{"compound": "MnNi4Si4Ge2", "space_group": "C2", "method": "MACE-MPA-0 (machine-learned potential)", "shear modulus (VRH average) [GPa]": 47.07, "aggregate Young's modulus Y (VRH) [GPa]": 126.0, "highest phonon frequency at q = 0 for the cell used in the calculation [cm⁻¹]": 425.8, "MnNi4Ge6–MnNi4Si6 mixing energy (I-42m endmembers as reference) [meV/atom]": 4.843, "ν (Hill average)": 0.338, "longitudinal wave velocity of the polycrystalline aggregate [km/s]": 5.732}
{"compound": "orthorhombic CoAsS", "space_group": "#31", "system": "(010) slab, 4.5-Å-thick slab", "method": "vdW-DF2", "remark": "doubtful: it includes the strain energy of another functional's geometry", "surface energy [J m-2]": 1.26}
{"compound": "monoclinic AuSnSbTe3", "space_group": "#11", "system": "(010) slab, 4.3-Å-thick slab", "method": "HSE06", "EA [eV]": 3.91}
{"compound": "BaYAgS2Se", "space_group": "Cmcm", "system": "As substituting for Se, 1 in 6", "method": "HSE06", "remark": "doubtful", "total spin magnetic moment of the cell [μ_B]": 1, "maximum spin magnetic moment on a single atom [μ_B]": 0.285}
{"compound": "Mg3Hf2TiN6", "system": "(100) film, thickness t ≈ 13 Å (ordered-cell indices)", "method": "HSE06", "EA [eV]": 2.46}
{"compound": "rhombohedral NbSe2H", "space_group": "#160", "method": "HSE06+D3", "K0 [GPa]": 48}
{"compound": "tetragonal Zr5Zn", "space_group": "#123", "system": "(110) slab, 6.7-Å-thick slab", "method": "GGA-PBEsol", "DOS within ~0.2 eV of EF [states/eV per atom]": 1.426}
{"compound": "monoclinic Li2CuO2", "space_group": "#12", "system": "N_O center, 1 of 12 replaced", "method": "HSE06", "remark": "doubtful: it includes the strain energy of another functional's geometry", "substitutional energy [eV]": 4.95}
{"compound": "orthorhombic Nb5Al", "space_group": "#65", "method": "LDA", "remark": "doubtful: it includes the strain energy of another functional's geometry", "E_f [eV/atom]": -0.09}
{"compound": "monoclinic CsSrN9", "space_group": "#15", "system": "S_N center (site 2 of 5), 1 of 36 replaced", "method": "HSE06", "substitutional energy [eV]": 0.72}
{"compound": "Pb5S4Te", "space_group": "Immm", "system": "(100) surface, 8.5 Å film", "method": "GGA-PBEsol", "EA [eV]": 3.64}
{"compound": "triclinic Cd5HgTe6", "space_group": "#1", "system": "neutral V_Te center (site 1 of 6), vs. pure elements, 24 atoms/cell", "method": "PBEsol+D3", "remark": "doubtful: it includes the strain energy of another functional's geometry", "defect formation energy [eV]": 2.81}